α-alumina, N_O-N_O pair, charge +1, spin 1/2, about C1 symmetry, nucleus: Al with 5 O at 1.84 to 1.98 Å and 1 N at 2.00 Å, 2.83 Å from the atom with the most spin
functional: r2SCAN on HSE06 geometries
²⁷Al C_Q: 2.66 MHz
spin-up minus spin-down electron count in the atom's Voronoi cell: 0.032 electrons

titanium disilicide (space group Fddd), freestanding 0.43-nm-thick (001)-oriented thin film, a < b < c, 2 atomic layers thick, T = 300 K, transport along [100]
functional: r2SCAN
remark: not checked against measurements
width-normalized ballistic conductance: 4.59 G₀/nm
ballistic conductance per unit cross-sectional area: 0.834 ×10¹⁵ S/m²
specific ballistic conductance (G/A) divided by its bulk value: 1.25
(σ/τ)/(σ/τ)_bulk at equal constant τ: 0.920

Ru(CH3C(O)CHC(CH2)O)(acac) adsorbed on Ru(0001), acac: acetylacetonate
functional: rev-vdW-DF2
net QTAIM charge on the adsorbate: -1.25 e
ΔΦ_ads at an area of 1.59 nm² per adsorbate: -1.03 eV
highest harmonic wavenumber of the adsorbate: 3083 cm⁻¹

monoclinic hafnium oxide, As_O center, at the O site with 3 Hf neighbors (average distance 2.08 Å), spin moment 1 μB in the +2 charge state and 0 μB in the +1 charge state, with the +1 charge state in a metastable structure
functional: HISS
remark: it has rearranged away from the named sites; one charge is never the lowest (negative U)
generalized coordinate change ΔQ, charge states +2/+1: 2.25 amu^½ Å
largest atomic displacement between the +2 and +1 charge states: 0.16 Å

Si(001)-(2×1):H surface, apart from the reacting sites, reaction SiHCl3(g) → SiHCl2* + Cl* (dissociative adsorption; SiHCl2 goes to the Si atom and Cl to the Ga atom) at the two atoms of one dimer (bare Si and bare Ga), 2.36 nm² supercell
functional: HSE06-D3(BJ)//r2SCAN+rVV10
remark: r2SCAN+rVV10 missed its lab check on barriers
activation energy from the adsorbed state: 0.50 eV
transition-state energy relative to the separated reactants: -0.08 eV
overall energy barrier (largest rise from any state to a later one): 0.50 eV

bare Cu(111) surface, Cl atom (in C3H7Cl2Si; bonded to Si) of reacted Si(nPr)Cl3 (split into C3H7Cl2Si (on Cu) and Cl (on Cu)), θ = 1.14 nm⁻²
functional: RPBE ΔSCF on r2SCAN+rVV10 geometries
remark: not checked against measurements; other products may be lower
core-level Cl 2p3/2 binding-energy shift (relative to Cl bonded to Si in gaseous Si(nPr)Cl3, after adding the adsorbate-free surface's work function): -2.48 eV

wurtzite gallium nitride (space group P6₃mc), Pb_Ga center, μ_tot(q = 0) = 1 μB, μ_tot(q = -1) = 0 μB
functional: HSE06
generalized coordinate change ΔQ, charge states 0/-1: 1.73 amu^½ Å
largest atomic displacement between the 0 and -1 charge states: 0.24 Å

amorphous oxide of Ga and Zn in the atomic ratio 1:1, O vacancy (charge +1; the missing O was bonded to 2 Ga and 2 Zn; nearest metals Ga at 1.9 Å, Zn at 1.9 Å, Zn at 2.5 Å, Zn at 3.0 Å and Ga at 3.1 Å)
functional: HSE06 on r2SCAN geometries
remark: not checked against measurements; a learned potential made the glass; this form is never the stable one in HSE06
standard deviation of the full EPR spectrum due to In, Ga and H hyperfine splittings: 40.4 mT
RMS field spread σ_B of the whole In, Ga and H EPR hyperfine pattern about its center of gravity (largest single-nucleus contribution excluded): 6.6 mT
PR_spin (fraction of cell, ≈160 atoms): 0.051

gaseous Si(CH2SiMe3)(OMe)3, name: trimethoxy(trimethylsilylmethyl)silane
functional: ωB97X-D3(BJ)
zero-point vibrational energy (ZPVE): 7.325 eV

Ni:Hf₀.₅Zr₀.₅O₂ in the antipolar Pbca phase, 6.25 cation% Ni, with compensating V_O on 3.12% of O sites, unstressed, disorder represented by a single Hf₁₅Zr₁₅Ni₂O₆₂ quasirandom cell
functional: LDA
remark: not checked against measurements
E − E_Pca2_1: -6.9 meV per formula unit

gaseous GaF2Cl, name: chlorodifluorogallium
functional: CCSD(T)//ωB97X-D3(BJ)
vertical IP: 12.91 eV

parallel-stacked bilayer MoSe₂ in AbA AbA registry, ε_xx = ε_yy = -4%, atomic planes listed from the bottom, A/B/C for anions and a/b/c for cations
functional: r2SCAN+rVV10
remark: not checked against measurements
ΔE_tot w.r.t. AbA BcB stacking: 61.41 meV per unit cell
interlayer separation measured between the facing planes of atoms: 3.877 Å